DFT results

Co2B(110) grown on BaAl2Te4(100) | r²SCAN+rVV10 | shortest distance across 2.43 Å | interface dipole 1.06 eV
Hg0.375Cd0.125Mg0.5Te/CdTe grown on CdTe(001) | HSE06 with spin–orbit coupling | electron barrier from the first layer into the second 0.0500 eV | hole barrier from the first layer into the second -0.0980 eV | calculated first layer's gap 1.31 eV | calculated second layer's gap 1.27 eV
NaErS2(10-14)/CuInSe2(110) junction | r²SCAN+rVV10 with HSE06 band edges (remark: 4f levels left out) | valence offset (film less substrate) -1.39 eV | conduction offset (film less substrate) 1.01 eV
CdGeAs2(100)/CaTa4O11(11-20) junction | r²SCAN+rVV10 with HSE06 band edges | valence offset (film less substrate) 3.73 eV | conduction offset (film less substrate) -0.765 eV